Calculated properties

## Ba4CuSb3O12 (Im-3m)
r2SCAN results
mean phonon frequency: 277 cm-1
Debye temperature of the mean phonon frequency: 531 K
widest phonon gap: 48 cm-1
zero point energy: 51.4 meV/atom
isochoric specific heat at 298 K: 0.357 J/(g K)

## Ba<sub>4</sub>InTaO<sub>8</sub> (Cmmm), negative charge carriers (e⁻)
HSE06+SOC results
Seebeck coefficient at 900 K (doping 1e+18 per cm³): -650 μV/K
Seebeck coefficient at 900 K (doping 1e+19 per cm³): -453 μV/K
Seebeck coefficient at 900 K (doping 1e+20 per cm³): -265 μV/K
Seebeck coefficient at 900 K (doping 1e+21 per cm³): -110 μV/K

## platinum dioxide (P6<sub>3</sub>mc)
r2SCAN+rVV10 and r2SCAN results
electron Frohlich coupling: 0.372
electron polaron binding: 29 meV
electron polaron mass: 1.0 m_e
hole Frohlich coupling: 0.762
hole polaron binding: 61 meV
hole polaron mass: 4.5 m_e

## gold(I) chloride (I4<sub>1</sub>/amd)
r2SCAN+rVV10 and r2SCAN results
strongest infrared line: 319 cm-1
strongest infrared line's intensity: 50.1 km/mol
total infrared intensity: 69.8 km/mol
highest polar longitudinal frequency: 327 cm-1

## FeV<sub>3</sub>O<sub>8</sub> (Cm)
r2SCAN+U results
isochoric specific heat at 298 K: 0.652 J/(g K)

## YbCoGe<sub>2</sub> (Cmcm)
r2SCAN results
rms displacement at 298 K (Yb, a): 0.093 Å
rms displacement at 298 K (Yb, b): 0.092 Å
rms displacement at 298 K (Yb, c): 0.092 Å
rms displacement at 298 K (Co, a): 0.100 Å
rms displacement at 298 K (Co, b): 0.086 Å
rms displacement at 298 K (Co, c): 0.094 Å

## K<sub>2</sub>CdCr<sub>2</sub>O<sub>8</sub>·2H<sub>2</sub>O (P-1)
r2SCAN results
highest phonon frequency: 3422 cm-1
highest longitudinal phonon frequency at gamma: 3422 cm-1
mean phonon frequency: 638 cm-1
Debye temperature of the mean phonon frequency: 1223 K
widest phonon gap: 1567 cm-1
zero point energy: 118.6 meV/atom

## KLaSi(CN<sub>2</sub>)<sub>4</sub> (P2<sub>1</sub>2<sub>1</sub>2)
r2SCAN results
remark: signs depend on the cell's orientation
ions' part of the Pockels coefficient (r41): 0.64 pm/V
ions' part of the Pockels coefficient (r52): 0.42 pm/V
ions' part of the Pockels coefficient (r63): 0.42 pm/V

## K<sub>2</sub>AgVS<sub>4</sub> (Fddd), hole transport
r2SCAN+SOC results
highest power factor over relaxation time (300 K): 9.7 ×10¹⁰ W/(m K² s)
highest power factor over relaxation time (600 K): 24 ×10¹⁰ W/(m K² s)
highest power factor over relaxation time (900 K): 37 ×10¹⁰ W/(m K² s)

## AgCu2SnF8 (C2/m)
r2SCAN results
formation energy: -2.0 eV per atom

## LaTeF (P6<sub>3</sub>/mmc)
r2SCAN results
energy above hull: 9 meV/atom
cohesive energy: 5.42 eV/atom
density: 6.49 g/cm³
formation energy with spin-orbit coupling: -3.057 eV/atom

## SrSe<sub>3</sub> (P-42<sub>1</sub>m)
r2SCAN+rVV10 and r2SCAN results
remark: signs depend on the cell's orientation
piezoelectric strain coefficient (d14): -9.6 pC/N
piezoelectric strain coefficient (d36): -4.5 pC/N

## AuAlTe (C2/m)
r2SCAN+rVV10 results
rms displacement along one axis at 298 K (Au): 0.115 Å
rms displacement along one axis at 298 K (Al): 0.115 Å
rms displacement along one axis at 298 K (Te): 0.113 Å

## LuBiO2 (R-3m), holes
HSE06+SOC results
highest power factor over relaxation time (300 K): 0.26 ×10¹⁰ W/(m K² s)

## hafnium disulfide (P2<sub>1</sub>/m), hole transport
HSE06+SOC results
Seebeck coefficient at 900 K (doping 1e+18 per cm³): 716 μV/K
Seebeck coefficient at 900 K (doping 1e+19 per cm³): 518 μV/K
Seebeck coefficient at 900 K (doping 1e+20 per cm³): 325 μV/K
Seebeck coefficient at 900 K (doping 1e+21 per cm³): 160 μV/K

## FeHfCl<sub>6</sub> (C2/c)
r2SCAN+U+rVV10 results
energy above hull: 0.0 meV/atom
density: 3.74 g/cm³
formation energy with spin-orbit coupling: -1.767 eV/atom

## Pb<sub>7</sub>Cl<sub>2</sub>F<sub>12</sub> (P-6)
HSE06 results
electronic permittivity: 3.54
refractive index: 1.88
birefringence: 0.040
reflectance below the gap: 0.093
electronic polarisability: 39.5 Å³ per formula unit

## silicon ditelluride (P2<sub>1</sub>/c), hole transport
r2SCAN+SOC results
remark: The undoped crystal's own electrons and holes change the coefficient by 10 μV/K or more up to 10¹⁸ per cm³ at 900 K, and the second set's often at heavier doping and lower temperature too. Those values hang on the gap, and on giving electrons and holes the same relaxation time. r2SCAN usually makes a gap too narrow. HSE06 gives these bands a gap of 1.17 eV
Seebeck coefficient at 900 K (doping 1e+18 per cm³): 268 μV/K
Seebeck coefficient at 900 K (doping 1e+19 per cm³): 447 μV/K
Seebeck coefficient at 900 K (doping 1e+20 per cm³): 272 μV/K
Seebeck coefficient at 900 K (doping 1e+21 per cm³): 128 μV/K

## M'-YTaO4 (P2/c), electrons
r2SCAN+SOC results
Seebeck coefficient at 300 K (doping 1e+18 per cm³): -635 μV/K
Seebeck coefficient at 300 K (doping 1e+19 per cm³): -437 μV/K
Seebeck coefficient at 300 K (doping 1e+20 per cm³): -244 μV/K
Seebeck coefficient at 300 K (doping 1e+21 per cm³): -83 μV/K

## perovskite dysprosium orthogallate, evaluated at temperature T = 300 K
r2SCAN results
lattice thermal conductivity: 7.1 W/(m K)
isotopically pure lattice thermal conductivity: 7.2 W/(m K)
lattice thermal conductivity in 100 nm grains: 4.5 W/(m K)
lattice thermal diffusivity: 2.4 mm²/s
isochoric heat capacity: 2.97 MJ/(m³ K)
heat capacity weighted anharmonic linewidth percent of frequency: 2.2

## AgGe<sub>2</sub>AsSe<sub>6</sub> (C2/c)
r2SCAN+rVV10 results
isochoric specific heat at 298 K: 0.296 J/(g K)

## Hf<sub>3</sub>GeO<sub>8</sub> (I-42m)
r2SCAN results
remark: signs depend on the cell's orientation
piezoelectric strain coefficient (d14): 165 pC/N
piezoelectric strain coefficient (d36): 7.5 pC/N

## Nb2Se9 (P-1), at 300 K
r2SCAN+rVV10 results
frequency below which heat is carried (50%): 28 cm-1
frequency below which heat is carried (90%): 59 cm-1

## cubic perovskite AgZnF<sub>3</sub>, negative charge carriers (e⁻)
r2SCAN+SOC results
Seebeck coefficient at 300 K (doping 1e+18 per cm³): -388 μV/K
Seebeck coefficient at 300 K (doping 1e+19 per cm³): -199 μV/K
Seebeck coefficient at 300 K (doping 1e+20 per cm³): -61 μV/K